DFT results

[HSE06-D3(BJ) on r²SCAN+rVV10 geometries] single Se atom on free-standing monolayer h-BN with a four-atom hole (one N and its three neighbours) whose 6 edge atoms are each terminated by one H (remark: barely checked against measurements): adsorption energy E_ads at the most favourable site (referenced to the free atom, positive means bound) = 0.74 eV, energy of the deepest site relative to adsorption on the pristine sheet = -0.26 eV